Task: estimate the r2SCAN ΔSCF result for a H–Hf defect pair ($\mathrm{H_{i}}$–$\mathrm{Hf_{Si}}$) in alpha-quartz silica (charge +1, atom: Hf with 4 O at 1.90 to 2.09 Å, part of the defect) (remark: such values missed their lab check, which had only other elements; the frozen core may make Hf's shifts 10 to 20% too large).
Answer: Hf 4f core-level binding energy shift relative to substitutional Hf on the Si site in charge state 0 1.64 eV, initial-state component of the Hf 4f XPS chemical shift, referenced to hafnium substituting for silicon in the 0 charge state 1.67 eV and final-state relaxation contribution to the Hf 4f BE shift (reference: Hf on the Si sublattice at charge 0) -0.03 eV

Task: estimate the r2SCAN on r2SCAN+rVV10 geometries result for one He atom in glassy ZrO$_{2}$ (at one supercell's bottleneck, ringed by 4 Zr and 4 O atoms and centred 1.54 Å from the nearest atom of the empty host, with a closest He–O contact of 1.93 Å) (remark: not checked against measurements; a learned potential made the glass; bonds of the glass change).
Answer: E$_{TS}$ − E$_{gas}$ for permeation (TS: highest point of the easiest path through the glass, gas: free-gas reference state) 2.35 eV and diffusion barrier (highest point on the lowest-barrier path through the glass, relative to the lowest-energy site) 2.11 eV